First-principles data

Formula	Symmetry	Functional	Bulk modulus K [GPa]
Bi2F4O2Sr	I4/mmm	r²SCAN+rVV10	110
Ge6Ir8PbSi2Sr2Th	P4mm	r2SCAN meta-GGA	120